DFT results

free-standing HfO₂ slab (parent phase: tetragonal P42/nmc, orientation: (101), cation layers: 6), indexed on a 3.6 × 3.6 × 5.2 Å cell, bare, doped with 1 N for O and 1 F for O per 45 Å² cell, dopants in the outermost cation layer by PBEsol on r2SCAN+rVV10 geometries (remark: not checked against measurements; the doped film is only metastable) -> solution energy (taking up HF and NH3 and giving off H2O) 0.939 eV per N, Δ(E_vac,near − E_vac,far) on doping (faces near to and far from the dopants) -0.27 eV
free-standing Hf₀.₅Zr₀.₅O₂ slab (parent phase: tetragonal P42/nmc, orientation: (101), cation layers: 6), indexed on a 3.6 × 3.6 × 5.2 Å cell, Hf and Zr in alternate planes, bare, doped with 2 N for O and 1 O vacancy per 45 Å² cell, dopants in the second cation layer by one-shot HSE06 on r2SCAN+rVV10 orbitals and geometries (remark: not checked against measurements; the doped film is only metastable) -> nitrogen doping energy ΔE for film + NH₃ → doped film + H₂O 2.091 eV per N